{"compound": "NiSiTe", "space_group": "Pca2_1", "method": "DFT-r2SCAN", "nearest neighbours (Ni–Si) [Å]": 2.35, "nearest neighbours (Ni–Te) [Å]": 2.56}
{"compound": "C12H22N4O2", "space_group": "Fdd2", "method": "r²SCAN+rVV10", "nearest neighbours (H–N) [Å]": 1.03, "nearest neighbours (C–H) [Å]": 1.09, "nearest neighbours (C–O) [Å]": 1.24, "nearest neighbours (C–N) [Å]": 1.31}
{"compound": "Zn3Ga8", "space_group": "Pm-3m", "method": "DFT-r2SCAN", "nearest neighbours (Zn–Ga) [Å]": 2.60}
{"compound": "LiPbScO4", "space_group": "Imma", "method": "DFT-r2SCAN", "nearest neighbours (Li–O) [Å]": 2.08, "nearest neighbours (Sc–O) [Å]": 2.12, "nearest neighbours (Pb–O) [Å]": 2.17}